Calculated properties

At the rev-vdW-DF2 level, subsurface P interstitial at the Al-terminated RuAl(100) surface (P areal density 1.4 nm⁻², energetically preferred site between 2.15 and 4.3 Å deep) (remark: metastable, as a structure with a displaced host atom lies over 1 eV lower) shows a P vibrational frequency (lowest of three modes, frozen lattice) of 462 cm-1, a vibrational wavenumber of P in the frozen host (intermediate mode of three) of 464 cm-1 and a P local vibrational mode (LVM) frequency, highest of three, host frozen of 501 cm-1.
At the LAK on r²SCAN geometries level, a Zn atom (bonded to 4 O at 1.93 to 2.15 Å) in InGaZnO₄ in the amorphous phase (defect-free, melt-quenched sample 2) (remark: such values missed their lab check; a learned potential made the glass; the sign means little, as η is near 1) shows a zinc-67 quadrupolar coupling C_Q of -24.1 MHz.
At the r2SCAN level, an extra Ga atom in amorphous silicon oxycarbide with 9% C and no H (charge +1, Fermi level at mid-gap, mean over cells' lowest sites) (remark: not checked against measurements; the glass is a bond-switching model) shows a solution energy relative to bulk Ga of 1.00 eV and a solution energy (atomic Ga reference) of -1.84 eV.
At the r²SCAN-D4//PBE0-D3(BJ) level, the gas-phase reaction ZnHCl → Zn + HCl (remark: not checked against measurements) shows a molar enthalpy of reaction, Δ_rH_m, at 298 K of 135.3 kJ mol⁻¹.